DFT results

$\mathrm{Li_{Sr}}$ in tetragonal K$_{2}$SrP$_{4}$O$_{12}$ (space group I-4) was studied in r2SCAN with HSE06 band edges (remark: further charges may be stable), where its N$_{unpaired}$ (q = 0) equals 1 and its N$_{unpaired}$ (q = -1) equals 0.00.
Within r2SCAN with HSE06 band edges, $\mathrm{Nb_{Zr}}$ in orthorhombic perovskite CaZrS$_{3}$ (remark: further charges may be stable) is found to have a N$_{unpaired}$ (q = +1) of 0.00, a N$_{unpaired}$ (q = 0) of 1, a N$_{unpaired}$ (q = -1) of 2 and a N$_{unpaired}$ (q = -2) of 3.
Within r2SCAN with HSE06 band edges, $\mathrm{C_{N}}$ in monoclinic Ca$_{3}$AlN$_{3}$ (space group P2$_{1}$/c) (site 4e at 0.26 0.62 0.53) is found to have a N$_{unpaired}$ (q = +1) of 2, a N$_{unpaired}$ (q = 0) of 1 and a N$_{unpaired}$ (q = -1) of 0.00.
$\mathrm{Ni_{Sc}}$ in rhombohedral Sc$_{3}$GaO$_{6}$ (space group R-3) was studied in r2SCAN with HSE06 band edges, where its N$_{unpaired}$ (q = +3) equals 0.00, its N$_{unpaired}$ (q = +2) equals 1, its N$_{unpaired}$ (q = +1) equals 0.00, its N$_{unpaired}$ (q = 0) equals 1, its N$_{unpaired}$ (q = -1) equals 2 and its N$_{unpaired}$ (q = -2) equals 1.